DFT results

tetragonal FePt5Zn4 (P4/mmm), (110) face, 7.9 Å thick film
functional: HISS
total magnetic moment per atom: 0.37 μ_B/atom

monoclinic W2Mo2GeSi7 (Cm), neutral vacant W site (Va_W) (next to 2 Ge and 8 Si), calculated in a cell of 36 atoms
functional: r²SCAN
mean outward relaxation of the nearest neighbours around the defect: -0.043 Å
maximum host-atom displacement: 0.168 Å

NbNi14Zn (P4/mmm), Co substituting for Ni (site 4 of 5), 1 in 28
functional: r2SCAN+rVV10
substitution energy E_sub: 0.36 eV

monoclinic Ga4Se3S (Cm)
functional: r2SCAN+D3(BJ)
remark: doubtful
conduction-band effective mass: 0.39 m0

tetragonal BaSrW2O8 (I-4m2)
functional: HISS+SOC
theoretical minimum direct band gap: 7.007 eV

trigonal Pt2Se3Te (P3m1), neutral vacant Pt site (Va_Pt) (site 2 of 4), 36-atom simulation cell, with respect to the elemental phases
functional: rVV10
ΔEf: 1.91 eV

hexagonal TiMo2GaC2 (P6_3/mmc), Li substituting for Ga (Li_Ga), 1/8 substitution
functional: r²SCAN
density of states N(E) averaged over approximately EF ± 0.4 eV: 0.393 states/eV per atom

tetragonal SrPd2P4 (I4/mmm)
functional: HSE06
C33: 163.6 GPa
C44: 31.39 GPa
Poisson's ratio (Voigt–Reuss–Hill average): 0.318
longitudinal wave speed cL in a polycrystal: 5.430 km/s
shear sound speed (polycrystalline): 2.807 km/s
Debye temperature ΘD from the average sound velocity: 348.9 K